MnPd14Ga (P4/mmm, No. 123)
functional: DFT-r2SCAN
average Bader charge of Mn: 0.98 e
average Bader charge of Pd: -0.12 e
average Bader charge of Ga: 0.73 e

ZrZn3 (P63/mmc, No. 194)
functional: DFT-r2SCAN
magnitude of the Zn quadrupole coupling constant: 13.2 MHz
maximum zinc nuclear quadrupole resonance (NQR) frequency: 3.67 MHz

MgHgSn2P4 (I-4)
functional: r2SCAN+rVV10 shifted to the HSE06 gap
long-wavelength index of refraction: 3.17
ε_inf: 10.0
589 nm refractive index: 3.75
long-wavelength birefringence: 0.010
refractive-index anisotropy at 589 nm: 0.004
optical absorption edge at 1 μm⁻¹ (direct transitions only): 1.40 eV

Ca6Ge2NS (P21/c)
functional: r2SCAN+rVV10
DOS at the Fermi level: 0.50 per eV per atom